With r2SCAN meta-GGA, we obtain for hexagonal Ti3PbC2 (P6_3/mmc) a magnetic moment per atom of 0.0 Bohr magnetons per atom.

With r2SCAN+rVV10, we obtain for orthorhombic InAl2Sb3 (Imm2) a magnetic moment per atom of 0.0 Bohr magnetons per atom.

With DFT (PBEsol), we obtain for hexagonal La17ScZn18Si18 (P-62m) a magnetic moment per atom of 0.0 Bohr magnetons per atom.

With r2SCAN meta-GGA, we obtain for rhombohedral Lu3HfCo7Ga (R3m) a magnetic moment per atom of 0.6 Bohr magnetons per atom.

Calculations on triclinic Gd7Cu16ZnO32 (P1) with r2SCAN+U (remark: the magnetic order is undecided) yield a magnetic moment per atom of 0.1 Bohr magnetons per atom.

Calculations on orthorhombic CsLi2Sb (Pmmn) with r2SCAN+rVV10 yield a magnetic moment per atom of 0.0 Bohr magnetons per atom.

With r2SCAN meta-GGA, we obtain for rhombohedral LaHf2NbC2N2 (R-3m) a magnetic moment per atom of 0.0 Bohr magnetons per atom.

With r2SCAN+rVV10, we obtain for TlInSe2 (I-42d) a magnetic moment per atom of 0.0 Bohr magnetons per atom.

Calculations on CrHf2N4 (P63/mmc) with r2SCAN meta-GGA (remark: the magnetic order is undecided) yield a magnetic moment per atom of 0.3 Bohr magnetons per atom.

With r2SCAN meta-GGA, we obtain for monoclinic Cu2MgHfO4 (P2/m) a magnetic moment per atom of 0.0 Bohr magnetons per atom.

Calculations on CuP3O8 (P-1) with r2SCAN+rVV10 yield a magnetic moment per atom of 0.0 Bohr magnetons per atom.

With r2SCAN meta-GGA, we obtain for monoclinic BaZr4N6 (C2/c) a magnetic moment per atom of 0.0 Bohr magnetons per atom.

Calculations on rhombohedral Co2MoO4(TeO3) (R3) with r2SCAN+U+rVV10 (remark: the magnetic order is undecided) yield a magnetic moment per atom of 0.5 Bohr magnetons per atom.

Calculations on cubic Sc2FeRh (Fm-3m) with r2SCAN meta-GGA yield a magnetic moment per atom of 0.0 Bohr magnetons per atom.

Calculations on tetragonal MgInSbTe (P4_2/m) with r2SCAN+rVV10 yield a magnetic moment per atom of 0.0 Bohr magnetons per atom.

Calculations on tetragonal NaRhBi (I4/mmm) with r2SCAN+rVV10 yield a magnetic moment per atom of 0.0 Bohr magnetons per atom.

With DFT (PBEsol), we obtain for tetragonal Ta4VSi3 (I4/mcm) a magnetic moment per atom of 0.0 Bohr magnetons per atom.

With r2SCAN meta-GGA, we obtain for rhombohedral germanium antimonide (R3m) a magnetic moment per atom of 0.0 Bohr magnetons per atom.

With r2SCAN meta-GGA, we obtain for orthorhombic V4InB4 (Pmmn) a magnetic moment per atom of 0.0 Bohr magnetons per atom.

With r2SCAN+rVV10, we obtain for monoclinic Cs2PdTe2 (C2/m) a magnetic moment per atom of 0.0 Bohr magnetons per atom.

With r2SCAN+rVV10, we obtain for monoclinic sodium tetratitanate (P2_1/m) a magnetic moment per atom of 0.0 Bohr magnetons per atom.

Calculations on rhombohedral SrHfP2 (R-3m) with r2SCAN meta-GGA yield a magnetic moment per atom of 0.0 Bohr magnetons per atom.

Calculations on trigonal ScIn2O2 (P-3m1) with r2SCAN meta-GGA yield a magnetic moment per atom of 0.0 Bohr magnetons per atom.

With r2SCAN+U, we obtain for orthorhombic V2Mo3O12 (Pca2_1) a magnetic moment per atom of 0.0 Bohr magnetons per atom.

Calculations on MnIn30SiAs32 (P-43m) with r2SCAN+rVV10 (remark: the magnetic order is undecided) yield a magnetic moment per atom of 0.0 Bohr magnetons per atom.

With r2SCAN+rVV10, we obtain for KTlLa2Se4 (R-3m) a magnetic moment per atom of 0.0 Bohr magnetons per atom.

With r2SCAN meta-GGA, we obtain for Sc2HfSiO4(AsO4)2 (Imma) a magnetic moment per atom of 0.0 Bohr magnetons per atom.

Calculations on tetragonal BaMg2Ir2 (P4/nmm) with r2SCAN+rVV10 yield a magnetic moment per atom of 0.0 Bohr magnetons per atom.

With r2SCAN meta-GGA, we obtain for rhombohedral Rb3CaIO6 (R-3c) a magnetic moment per atom of 0.0 Bohr magnetons per atom.

With HSE06 hybrid DFT, we obtain for triclinic Sr2ZrSnSi2O10 (P-1) a magnetic moment per atom of 0.0 Bohr magnetons per atom.

Calculations on monoclinic Ca2CuRuO6 (P2_1/c) with r2SCAN meta-GGA yield a magnetic moment per atom of 0.0 Bohr magnetons per atom.

Calculations on BaScTi5O3N5 (I4/mmm) with r2SCAN meta-GGA yield a magnetic moment per atom of 0.0 Bohr magnetons per atom.